crystal & symmetry & method & result \\
\hline
Na₂Au₃TlAs₂ & R3̄m & DFT-r2SCAN & ε2^inter(3 eV) 14; ε2^inter(5 eV) 7.3 \\
Sr₂Cu₅Ga₄ & Fmmm & DFT-r2SCAN & partial DOS of Sr 4d states at EF per eV and Sr atom 0.49; partial DOS of Cu 3d states at EF per eV and Cu atom 0.089; partial DOS of Ga 4s states at EF per eV and Ga atom 0.047; partial DOS of Ga 4p states at EF per eV and Ga atom 0.49 \\
Tl₃BiPo & P2₁/m & r²SCAN+rVV10 & reflectance at 450 nm 58 %; reflectance at 550 nm 56 %; reflectance at 633 nm 56 %; reflectance at 650 nm 56 % \\
Rb₃BrClF & P2₁/m & r²SCAN+rVV10 & E_f -2.4 eV/atom \\